| Crystal | Case | Functional | Remark | Segregation energy from its most stable site in bulk Mo (negative if bound) [eV] |
|---|---|---|---|---|
| bicrystal of bcc Mo with interstitial O at the asymmetric Σ33 33.6° boundary (-2 -13 5)∥(-3 -3 2) | site 2 of 90, sorted from most to least stable with an ML potential, 0.72 solute atoms nm⁻² | RPBE | not checked against measurements | -2.43 |